| compound | case | functional | remark | result |
|---|---|---|---|---|
| one Ga atom on free-standing monolayer 1T-TiS2 with one S vacancy in the upper face | where it lands from above | r²SCAN+rVV10 | this method missed its lab check | height above the sheet's mid-plane 3.21 Å |
| one Mo atom on a free-standing GaSe monolayer missing one Se atom from its upper face | relaxed adsorption configuration, approached from below | r²SCAN+rVV10 | this method missed its lab check | height above the sheet's mid-plane -4.05 Å |
| Al adatom on a free-standing h-BN monolayer with a 21.8° 5-7 grain boundary with B-B bonds | relaxed adsorption configuration, approached from below | r²SCAN+rVV10 | this method missed its lab check | height above the sheet's mid-plane -1.95 Å |
| Y adatom on freestanding 1T-PtSe2 (monolayer) with an isolated Pt vacancy | transition-state structure for through-plane migration across the sheet | r²SCAN+rVV10 | - | height above the sheet's mid-plane -0.53 Å; Bader charge of Y 1.85 e; Hirshfeld moment of Y 0.04 μB; net spin moment 1 μB; shortest Y-Pt distance 2.65 Å; shortest Y-Se distance 2.76 Å |
| one Ni atom on free-standing monolayer 1H-WS2 with one S vacancy in the upper face | at the transition state for passing through | r²SCAN+rVV10 | - | height above the sheet's mid-plane -0.07 Å; Bader charge of Ni 0.04 e; Hirshfeld moment of Ni 0.00 μB; net spin moment 0 μB; shortest Ni-W distance 2.18 Å; shortest Ni-S distance 2.29 Å |
| V single atom on defective free-standing 1H-WSe2 monolayer with one missing W atom | transition-state structure for through-plane migration across the sheet | r²SCAN+rVV10 | - | height above the sheet's mid-plane 1.92 Å; Bader charge of V 1.18 e; Hirshfeld moment of V 2.45 μB; net spin moment 1 μB; shortest V-Se distance 2.34 Å; deformation energy of the sheet 0.97 eV |
| Ir adatom on freestanding 1T-PtSe2 (monolayer) with an isolated Pt vacancy | adatom arriving from the upper side, at its relaxed position | r²SCAN+rVV10 | this method missed its lab check | height above the sheet's mid-plane 1.60 Å |
| Ag adatom on a free-standing 1H-MoS2 monolayer with a single top-side S vacancy, biaxially stretched by 4% | transition-state structure for through-plane migration across the sheet | r²SCAN+rVV10 | - | height above the sheet's mid-plane -1.70 Å; Bader charge of Ag 0.33 e; Hirshfeld moment of Ag 0.01 μB; net spin moment 1 μB; shortest Ag-S distance 2.28 Å; shortest Ag-Mo distance 2.72 Å |
| one Li atom on free-standing monolayer 1H-MoS2 with O in place of one S of the upper face | at the transition state for passing through | r²SCAN+rVV10 | - | height above the sheet's mid-plane -0.19 Å; Bader charge of Li 0.80 e; Hirshfeld moment of Li 0.03 μB; net spin moment 1 μB; shortest Li-O distance 2.04 Å; shortest Li-Mo distance 2.12 Å |
| Sb adatom on a free-standing h-BN monolayer with a 21.8° 5-7 grain boundary with N-N bonds | relaxed adsorption configuration, approached from below | r²SCAN+rVV10 | this method missed its lab check | height above the sheet's mid-plane -2.17 Å |
| one Pb atom on free-standing monolayer h-BN with a Stone-Wales defect | where it lands from below | r²SCAN+rVV10 | this method missed its lab check; the atom heals the defect | height above the sheet's mid-plane -2.84 Å |
| W adatom on a free-standing 1H-MoTe2 monolayer containing a single top-layer Te vacancy | relaxed adsorption configuration, approached from below | r²SCAN+rVV10 | this method missed its lab check | height above the sheet's mid-plane -3.31 Å |
| single Li atom on Se-deficient freestanding monolayer 1T-HfSe2, one Se atom removed from the top surface | transition-state structure for through-plane migration across the sheet | r²SCAN+rVV10 | - | height above the sheet's mid-plane -0.26 Å; Bader charge of Li 0.84 e; Hirshfeld moment of Li 0.00 μB; net spin moment 1 μB; shortest Li-Se distance 2.36 Å; shortest Li-Hf distance 2.70 Å |
| one Cs atom on a free-standing 1H-MoS2 sheet with an O impurity on one S site of the upper surface | adatom arriving from the upper side, at its relaxed position | r²SCAN+rVV10 | this method missed its lab check | height above the sheet's mid-plane 3.84 Å |
| Zn adatom on free-standing 1L 1H-MoSe2 with a V_Mo + 3V_Se defect complex of adjacent sites, cut from the upper face | adatom arriving from the upper side, at its relaxed position | r²SCAN+rVV10 | this method missed its lab check | height above the sheet's mid-plane 0.18 Å |
| one K atom on free-standing monolayer h-BN with a Stone-Wales defect | where it lands from below | r²SCAN+rVV10 | this method missed its lab check; the atom heals the defect | height above the sheet's mid-plane -3.26 Å |
| Ta adatom on a free-standing 1H-WSe2 monolayer containing a single top-layer Se vacancy | adatom arriving from the upper side, at its relaxed position | r²SCAN+rVV10 | this method missed its lab check | height above the sheet's mid-plane 1.90 Å |
| one Rh atom on free-standing monolayer 1T-PtSe2 with one Pt vacancy | at the transition state for passing through | r²SCAN+rVV10 | - | height above the sheet's mid-plane 0.96 Å; Bader charge of Rh 0.26 e; Hirshfeld moment of Rh 0.52 μB; net spin moment 1 μB; shortest Rh-Se distance 2.35 Å; shortest Rh-Pt distance 2.75 Å |
| single Ag atom on S-deficient freestanding monolayer 1T-SnS2, one S atom removed from the top surface | transition-state structure for through-plane migration across the sheet | r²SCAN+rVV10 | - | height above the sheet's mid-plane 0.41 Å; Bader charge of Ag 0.03 e; Hirshfeld moment of Ag 0.11 μB; net spin moment 1 μB; shortest Ag-Sn distance 2.54 Å; shortest Ag-S distance 2.67 Å |
| Fe adatom on a free-standing 1H-MoS2 monolayer with a nearest-neighbour S divacancy in the top layer | relaxed adsorption configuration, approached from below | r²SCAN+rVV10 | this method missed its lab check | height above the sheet's mid-plane -2.63 Å |
| one Zn atom on free-standing monolayer 1H-WS2 with one S vacancy in the upper face | at the transition state for passing through | r²SCAN+rVV10 | - | height above the sheet's mid-plane -1.64 Å; Bader charge of Zn 0.63 e; Hirshfeld moment of Zn 0.09 μB; net spin moment 2 μB; shortest Zn-S distance 2.09 Å; shortest Zn-W distance 2.43 Å |
| Cr adatom on a free-standing 1H-MoS2 monolayer containing a single top-layer S vacancy | transition-state structure for through-plane migration across the sheet | r²SCAN+rVV10 | - | height above the sheet's mid-plane -0.22 Å; Bader charge of Cr 0.85 e; Hirshfeld moment of Cr 0.56 μB; net spin moment 0 μB; shortest Cr-Mo distance 2.25 Å; shortest Cr-S distance 2.28 Å |
| Fe adatom on a free-standing 1H-NbS2 monolayer containing a single top-layer S vacancy | transition-state structure for through-plane migration across the sheet | rev-vdW-DF2 | - | height above the sheet's mid-plane 0.15 Å; Bader charge of Fe 0.29 e; Hirshfeld moment of Fe 0.00 μB; net spin moment 0 μB; shortest Fe-S distance 2.20 Å; shortest Fe-Nb distance 2.30 Å |
| one Co atom on a free-standing 1H-WS2 sheet with an O impurity on one S site of the upper surface | transition-state structure for through-plane migration across the sheet | r²SCAN+rVV10 | - | height above the sheet's mid-plane -0.03 Å; Bader charge of Co 0.27 e; Hirshfeld moment of Co 0.61 μB; net spin moment 1 μB; shortest Co-W distance 2.17 Å; shortest Co-S distance 2.37 Å |
| one Mo atom on free-standing monolayer 1H-NbS2 with one S vacancy in the upper face | at its deepest site | rev-vdW-DF2 | - | height above the sheet's mid-plane 1.35 Å; Bader charge of Mo 0.66 e; Hirshfeld moment of Mo 0.00 μB; net spin moment 0 μB; shortest Mo-S distance 2.35 Å; shortest Mo-Nb distance 2.57 Å |
| Ag adatom on a free-standing 1H-WS2 monolayer containing a single top-layer S vacancy | adatom arriving from the upper side, at its relaxed position | r²SCAN+rVV10 | this method missed its lab check | height above the sheet's mid-plane 2.12 Å |
| one Ta atom on a free-standing 1H-MoS2 sheet with an O impurity on one S site of the upper surface | adatom arriving from the upper side, at its relaxed position | r²SCAN+rVV10 | this method missed its lab check | height above the sheet's mid-plane 2.11 Å |
| Rh adatom on a free-standing 1H-MoSe2 monolayer containing a single top-layer Se vacancy | transition-state structure for through-plane migration across the sheet | r²SCAN+rVV10 | - | height above the sheet's mid-plane -1.09 Å; Bader charge of Rh -0.24 e; Hirshfeld moment of Rh 0.17 μB; net spin moment 1 μB; shortest Rh-Mo distance 2.21 Å; shortest Rh-Se distance 2.33 Å |
| one Re atom on free-standing monolayer 1H-MoS2 with O in place of one S of the upper face | at the transition state for passing through | r²SCAN+rVV10 | - | height above the sheet's mid-plane -0.29 Å; Bader charge of Re 0.79 e; Hirshfeld moment of Re 0.46 μB; net spin moment 1 μB; shortest Re-O distance 1.97 Å; shortest Re-S distance 2.28 Å |
| Cr adatom on a free-standing h-BN monolayer with a 21.8° 5-7 grain boundary with N-N bonds | adatom arriving from the upper side, at its relaxed position | r²SCAN+rVV10 | this method missed its lab check | height above the sheet's mid-plane 2.59 Å |
| one Pd atom on free-standing monolayer h-BN with a 21.8° tilt boundary of pentagons and heptagons, with N-N bonds | where it lands from below | r²SCAN+rVV10 | this method missed its lab check | height above the sheet's mid-plane -2.05 Å |
| one Ir atom on a free-standing 1H-MoSe2 sheet with an O impurity on one Se site of the upper surface | at the site of strongest binding | r²SCAN+rVV10 | - | height above the sheet's mid-plane 1.30 Å; Bader charge of Ir -0.34 e; Hirshfeld moment of Ir 0.26 μB; net spin moment 1 μB; shortest Ir-Mo distance 2.23 Å; shortest Ir-Se distance 2.34 Å |